compound & space group & system & method & result \\
\hline
Cs4CdZnSn2 & C2/m & on the lattice of Rb4CdZnSn2 & DFT-HSE06 & calculated E$_{g}$ (direct) 0.508 eV \\
Y2Ge2O7 & C2/c & - & DFT (LDA) & direction-averaged hole mass m$_{h}$ (harmonic mean) 2.216 mₑ \\